DFT results

[LDA] AlN in the flat-layer P6_3/mmc-type hexagonal structure (planarity imposed), 25% of cation sites occupied by Er, zero external stress, random alloy modelled by one Al₃₆Er₁₂N₄₈ SQS (remark: not checked against measurements): E − E_wz = 182.4 meV per formula unit
[r2SCAN ΔSCF on r2SCAN+rVV10 geometries] NH₂/NH-terminated β-Si₃N₄(0001) with 6.0 NH₂ nm⁻² and 6.0 NH nm⁻², surface N atom (bonded to 2 H and N; 0.6 Å below the adsorbate-free surface's top heavy atom) beside reacted XeF2 (split into Xe (with no bond to the surface), F (with no bond to the surface) and F (on Si)), adsorbed at a surface density of 0.67 × 10¹⁴ per cm² (remark: its lab check passed, but had no case like this; other products may be lower): N 1s binding energy (referenced to the vacuum level of the adsorbate-free surface, calibrated to one measured line) = 404.43 eV, N 1s relative binding energy (substrate line set to zero) = 4.01 eV, initial-state term of ΔE_B(N 1s) relative to the substrate line = 3.24 eV, ΔBE_final(N 1s) vs. substrate peak = 0.77 eV
[r2SCAN] InGaZnO₄ (R3m) containing 3.1×10²¹ cm⁻³ of Ge_Zn defects (25% of Zn sites), crystal with Ga and Zn in separate layers, periodic array of neutral dopants, at the undoped r2SCAN lattice, site symmetry 3m (remark: not checked against measurements): mean radius R_1 of the first coordination shell of Ge = 1.829 Å, shortest distance from Ge to an atom in its first coordination shell = 1.826 Å, longest first-neighbour distance around the germanium atom = 1.830 Å, off-centre displacement of germanium = 0.01 Å, mean undoped-host bond length at the substitution site = 1.987 Å
[r2SCAN+rVV10] pristine AlN(101̄0), Cl atom (in CH3AlCl; bonded to Al, and to Al of the surface) of reacted AlMe2Cl (split into CH3AlCl (on Al and N) and CH3 (on Al)), adsorbed at a surface density of 1.08 × 10¹⁴ per cm² (remark: other products may be lower): Cl-Al bond distance = 2.34 Å, chlorine–aluminum bond distance to the surface = 2.37 Å, height above the topmost non-hydrogen atom of the adsorbate-free surface = 2.0 Å
[scalar-relativistic CCSD(T)] an isolated pair of neutral H and Ge atoms, lowest electronic state found, relative to the separate atoms (remark: not checked against measurements): interatomic potential at 0.05 Å = 6268.3 eV, interatomic potential at 0.07 Å = 3936.0 eV, interatomic potential at 0.1 Å = 2314.1 eV, interatomic potential at 0.125 Å = 1620.7 eV, interatomic potential at 0.15 Å = 1186.7 eV, interatomic potential at 0.2 Å = 684.9 eV
[r2SCAN] cubic RuSi (Pm3̄m), free-standing 0.44 nm thick (100) film, 3 atomic layers, Si-terminated on both sides, T = 300 K, transport along [010] (remark: not checked against measurements): Sharvin conductance per unit width with E_F shifted by -0.2 eV = 4.70 G₀/nm, Sharvin conductance per unit width with E_F shifted by -0.1 eV = 4.83 G₀/nm, Sharvin conductance per unit width with E_F shifted by +0.1 eV = 5.34 G₀/nm, Sharvin conductance per unit width with E_F shifted by +0.2 eV = 5.70 G₀/nm
[r2SCAN + Boltzmann transport with a constant mean free path] tetragonal Hf₂Au (I4/mmm), r2SCAN-relaxed structure (remark: not checked against measurements): transverse orbital magnetoresistance ratio averaged over three axes for field times mean free path of 100 T nm = 0.64 %, transverse orbital magnetoresistance ratio averaged over three axes for field times mean free path of 1000 T nm = 24 %, orbital contribution to the longitudinal magnetoresistance at Bλ = 100 T nm, averaged over x, y and z = 0.49 %, orbital contribution to the longitudinal magnetoresistance at Bλ = 1000 T nm, averaged over x, y and z = 14 %
[r2SCAN] hexagonal MoP (P6̄m2), free-standing 0.44 nm diameter [10-10] nanowire, modeled as a periodic Mo₃P₃ cell of 6 atoms (remark: this method missed its lab check on elements' work functions; partly reconstructed from the ideal cut; magnetic here, unlike the bulk, perhaps spuriously): work function Φ = 4.62 eV
[LAK on r2SCAN geometries] InGaZnO₄ (amorphous, low density, 4.75 g/cm³), Ga atom (bonded to 4 O; 3.32 Å from the defect) at interstitial H (charge +1; as a hydroxyl; nearest metals Ga at 2.4 Å, In at 2.6 Å, Zn at 2.8 Å, Ga at 3.2 Å and Zn at 3.3 Å) (remark: such values missed their lab check; a learned potential made the glass): quadrupole interaction constant C_Q of the ⁷¹Ga nucleus = 29.6 MHz
[r2SCAN+rVV10] HfF₄(100), ligand transfer F* + Si(CH3)4 → CH3* + SiF(CH3)3, which hands CH3 to a top Hf atom (originally bonded to 6 F), A = 1.52 nm² per surface cell: C-Hf separation at the saddle point (bond formed in the reaction) = 2.29 Å, Si-F separation at the saddle point (bond formed in the reaction) = 2.06 Å, Si-C separation at the saddle point (bond broken in the reaction) = 2.57 Å, F-Hf separation at the saddle point (bond broken in the reaction) = 1.98 Å, lower bound on the magnitude of the transition-state imaginary frequency = 189 cm⁻¹
[LDA on r2SCAN geometries] hexagonal TiSi₂ (P6₂22), slip by 1/3[2-1-10] on (01-10), d = 0.66 Å between the atomic planes on either side of the cut (remark: not checked against measurements): unstable stacking fault energy γ_usf with relaxation only normal to the slip plane = 2332 mJ/m²
[HSE06 on r2SCAN geometries] amorphous 2:1:1 indium-gallium-zinc oxide, In atom (bonded to 5 O at 2.06 to 2.24 Å), quenched structure 7, no defects (remark: such values missed their lab check, which had only other elements; a learned potential made the glass): ¹¹⁵In quadrupolar coupling constant C_Q = 159 MHz
[scalar-relativistic Hartree-Fock] free pair of neutral rubidium and antimony atoms, energies in the center-of-mass system, collision at zero impact parameter, lowest state found (remark: not checked against measurements): distance of closest approach r_0 at E = 1 eV = 2.714 Å, distance of closest approach r_0 at E = 3 eV = 2.403 Å, distance of closest approach r_0 at E = 10 eV = 1.937 Å, distance of closest approach r_0 at E = 30 eV = 1.584 Å, distance of closest approach r_0 at E = 100 eV = 1.235 Å, distance of closest approach r_0 at E = 300 eV = 0.947 Å
[ωB97X-D3(BJ)] gaseous Mo(NtBu)F2, name: (tert-butylimido)difluoromolybdenum: Hirshfeld charge of the molybdenum atom = 0.75 e, Hirshfeld partial charge of the tert-butylimido (NtBu) ligand = -0.12 e, Hirshfeld charge per F atom = -0.31 e, integrated spin density on the Mo atom (Hirshfeld partitioning) = 1.94, tert-butylimido Hirshfeld spin population = -0.09, Hirshfeld atomic spin population of each F = 0.07
[ωB97M-V/C-PCM//B3LYP-D4] cleavage of the Si–O bond in Si(CH₃)(OH)₂-OSi(OH)₃, a molecular model of low-k organosilicate glass, by aqueous H₃PO₄, plus 3 explicit H2O, etchant conc. 1 M, proceeding associatively (remark: this method missed its lab check; the change with temperature is unreliable): log₁₀(k_TST/s⁻¹) per bond (80 °C, [etchant] = 1 M) = -2.2, log₁₀(k_TST/s⁻¹) per bond (160 °C, [etchant] = 1 M) = -1.6
[HSE06 ΔSCF on r2SCAN geometries] alpha-quartz SiO₂ (P3₂21), sulfur-for-oxygen substitution paired with a gallium-for-silicon substitution, charge +1, atom: Ga with 3 O at 1.75 to 2.06 Å and 1 S at 2.34 Å, part of the defect (remark: such values missed their lab check, which had only other elements): Ga 2p core-level binding energy shift relative to substitutional Ga on the Si site in charge state -1 = 3.26 eV
[r2SCAN-D4/SMD//B3LYP-D4 with no outer waters] aqueous conversion of [Bi(NH3)2(H2O)6]³⁺ (dodecahedral, singlet) to [Bi(NH3)2(H2O)4]³⁺ (pentagonal pyramidal, singlet), H₂O(l) used to balance the equation (remark: not checked against measurements): ΔG°(25 °C) = 8.9 kJ mol⁻¹
[r2SCAN with HSE06 band edges] β-Ga2O3 (C2/m), interstitial Co (remark: a lower state may be missing; an unsure finite-size correction; such peaks were too low in GaN): emission maximum assuming radiative electron capture by a center of charge +3 = 1.78 eV
[r2SCAN with HSE06 band edges + a hydrogenic model with r2SCAN's band mass] tetragonal BaTiO₃ (P4mm), antimony-for-titanium substitution (remark: the perfect host is probably unstable at 0 K; the host's gap is unsure; this method missed its lab check): (0/+1) defect level above the top of the valence band = 3.31 eV, (0/+1) defect level below the bottom of the conduction band = 0.00 eV
[r2SCAN+rVV10] bare Mo(110), inhibitor layer of phenol (bound by phenol → C6H5O* + ½ H2), 1.54 nm² cell, 0.7 molecules per nm²: work function Φ = 4.27 eV
[RPBE] interstitial N at the coincidence interface of Si-terminated CoSi2(111) with N-terminated WC-type TaN(0001), areal solute density 1/0.86 nm⁻², commensurate 7:12 surface cells, θ = 10.9°, ε(TaN) = -2.2%, -2.2% (remark: the same calculation in r2SCAN missed its lab check; an idealized interface, with no sites tried inside the TaN; a lower structure may exist; the clean interface may be only metastable; the conductor would break within itself first; the fracture surfaces are metastable): change in Griffith work of interfacial separation per solute atom (Rice-Wang, negative if embrittling), solute on the TaN fracture surface = 0.67 eV
[harmonic transition-state theory on RPBE//rev-vdW-DF2] the reaction CO2* → CO* + O* on Mo/Si-terminated tetragonal MoSi2(110): log10 of the rate constant of the forward reaction in s⁻¹ at 200 °C = 10.9, log10 of the rate constant of the forward reaction in s⁻¹ at 300 °C = 11.3, log10 of the rate constant of the forward reaction in s⁻¹ at 400 °C = 11.7, lg(k_rev/s⁻¹) at 300 °C, site-normalised, unit coverages = -3.6, reactive sticking coefficient at 300 °C (log10) = -5.4
[r2SCAN] As substituting for Si at the Σ9 (221)[1-10] symmetric tilt grain boundary in fluorite CoSi2, substitutional at a Si site 2.0 Å from the GB plane, one solute per 1.27 nm² (remark: not checked against measurements): solute binding energy relative to a substitutional site in bulk CoSi₂, negative if bound = -0.20 eV
[scalar-relativistic r2SCAN] free pair of neutral rhodium and osmium atoms, lowest-energy electronic state found: ΔE from the lowest to the next-lowest electronic configuration found at R = 0.9 Å = 0.12 eV, ΔE from the lowest to the next-lowest electronic configuration found at R = 1 Å = 0.12 eV, ΔE from the lowest to the next-lowest electronic configuration found at R = 1.1 Å = 0.11 eV, ΔE from the lowest to the next-lowest electronic configuration found at R = 1.2 Å = 0.53 eV, ΔE from the lowest to the next-lowest electronic configuration found at R = 1.3 Å = 0.88 eV, ΔE from the lowest to the next-lowest electronic configuration found at R = 1.6 Å = 0.61 eV
[rev-vdW-DF2 with spin-orbit coupling] bilayer of GaSe-type In2SSe (Se-In-In-S from the bottom) on InSe in AbbA BccB stacking, stacking written from the bottom layer up, anion sites capitalized, lattice mismatch fully accommodated by strain (remark: not checked against measurements): E_VBM − E_vac (top-side vacuum, k at 0.19 of Γ→K) = -6.100 eV, layer-resolved VBM weight (layer 1, numbered bottom to top) = 48 %, layer-resolved VBM weight (layer 2, numbered bottom to top) = 52 %, conduction band edge at Γ with respect to the vacuum level above the slab = -5.126 eV, projected weight of the lowest-energy conduction band state on layer 1 from the bottom = 40 %, projected weight of the lowest-energy conduction band state on layer 2 from the bottom = 60 %
[vdW-DF2] Br atom adsorbed on H-terminated Ru(0001) (one H per fcc hollow), adsorbate surface density 0.99 × 10¹⁸ m⁻² (remark: a bond of the surface opens): shortest bond from adsorbate Br to surface Ru = 2.76 Å
[RPBE//rev-vdW-DF2] surface decomposition of SiH₂F₂* to SiHF₂* + H* on the Si termination of NbSi₂(101̄2) (remark: not checked against measurements): reaction energy for separately adsorbed reactants and products = -0.28 eV
[ωB97X-D3(BJ)] reactant-side complex (gas-phase oxidative addition, RhCl(PF₃)₂ + CH₃OH → RhH(CH₃O)Cl(PF₃)₂), multiplicity: singlet: O-H internuclear distance for the bond broken in going from reactants to products = 0.98 Å, O-H MBO (bond broken on reaction) = 0.91, rhodium–oxygen distance for the bond that the reaction forms = 2.16 Å, Rh-O Mayer bond order (bond formed by the reaction) = 0.33, rhodium–hydrogen distance for the bond that the reaction forms = 2.46 Å, Rh-H Mayer bond order (bond formed by the reaction) = 0.00
[binary-encounter-Bethe (BEB) theory on Hartree-Fock orbitals with an ωB97M-V threshold] gaseous As(CF3), name: (trifluoromethyl)arsenic (remark: not checked against measurements): σ_ion (total, electron impact, 70 eV) = 7.33 Å², σ_ion (total, electron impact, 100 eV) = 7.51 Å², σ_ion (total, electron impact, 200 eV) = 6.48 Å², σ_ion (total, electron impact, 500 eV) = 4.11 Å², σ_ion (total, electron impact, 1000 eV) = 2.58 Å²
[r2SCAN+rVV10] one cobalt atom on an unsupported, defect-free monolayer of InSe (remark: not checked against measurements; a trap on the path costs more to leave): barrier to cross the sheet from its landing position = 0.60 eV
[RPBE//r2SCAN+rVV10] clean TiN(100) surface after uptake of 1.4 O atoms/nm², removal of one surface atom as NO(g), A = 0.71 nm² per surface cell (remark: not checked against measurements; a rebuilt layer, which a real surface needn't reach; an upper bound): minimum removal energy over the sites sampled, any ligands coming from the surface = 6.14 eV
[PBEsol] Ge(100)-(2×1):H with one H bonded to each Ge of every dimer, band of the torsion of CH3 bonded to N (4 modes per cell) at the reacting site after the step Ge-H* + Hf(NEtMe)4 → Ge-Hf(NEtMe)3* + HNEtMe, A_cell = 1.3 nm² (remark: not checked against measurements; the product may have lower forms): infrared band strength per cell for out-of-plane polarisation = 6.1 km/mol